HSE06 gives C_{i}–B_{C} in 4H-carborundum (4H polytype, charge 0, spin 1/2, on the quasi-cubic site of C, about Cs symmetry, nucleus: C with 4 Si at 1.88 to 1.91 Å, 2.99 Å from the atom with the most spin) (remark: this charge is never the stable one) an isotropic ¹³C hyperfine coupling constant of 12.0 MHz, a dipolar part of the ¹³C hyperfine interaction, (A∥ − A_iso)/2 of 1.06 MHz, a spin-up minus spin-down electron count in the atom's Voronoi cell of 0.009 electrons, a local s-channel spin population (PAW-sphere projection) of 0.002 electrons and a p-projected spin magnetization within the atom's PAW sphere of 0.002 electrons.